Computed values

formula; symmetry; system; theory; remark; magnetization M [μB per atom]
NiMnCaP2; I-4m2, tetragonal; (100) slab, 5.7 Å thick; LDA; -; 0.23
Co3Ta; P63/mmc, hexagonal; (0001) slab, 4.1 Å thick; PBEsol; -; 0.68
CrGe; P6/mmm, hexagonal; (10-10) slab, 5.7 Å thick; LDA; -; 0.61
Pd2Fe5V; I4/mmm, tetragonal; -; r2SCAN; doubtful; 1.43